DFT results

We ran PBEsol on rescaled r2SCAN geometries on a free-standing 0.47 nm diameter [010] nanowire of PdSi (Pnma) (4 atoms per repeat, as Pd2Si2, 300 K, current along the wire) (remark: not checked against measurements) and found that its ballistic conductance for a Fermi level shift of -0.2 eV is 1.99 G₀, its ballistic conductance for a Fermi level shift of -0.1 eV is 1.56 G₀, its ballistic conductance for a Fermi level shift of +0.1 eV is 1.62 G₀ and its ballistic conductance for a Fermi level shift of +0.2 eV is 2.96 G₀.